First-principles data

KBiTe2 (R-3m), phosphorus substituting for tellurium (P_Te), biaxial ε∥ = -0.8% on (0001), doping level 1/14 by HSE06 → calculated largest spacing between adjacent energy levels near the Fermi level 1.300 eV, calculated highest occupied to lowest unoccupied eigenvalue gap 0.185 eV, largest on-site spin moment 0.134 μB
Ge2Si (C2/m), +0.5% biaxial strain in the (001) plane ({311} of the parent cubic lattice) by PBE → calculated largest spacing between adjacent energy levels near the Fermi level 0.463 eV, calculated highest occupied to lowest unoccupied eigenvalue gap 0.463 eV
GeSi5C6 (P3m1), nitrogen substituting for carbon (N_C) (site 6 of 6), substitution level 1/24 by PBE → calculated largest spacing between adjacent energy levels near the Fermi level 1.331 eV, calculated highest occupied to lowest unoccupied eigenvalue gap 0.000 eV
Sc2Ge2Te5 (P-3m1) by PBE0 → calculated largest spacing between adjacent energy levels near the Fermi level 1.678 eV, calculated highest occupied to lowest unoccupied eigenvalue gap 1.678 eV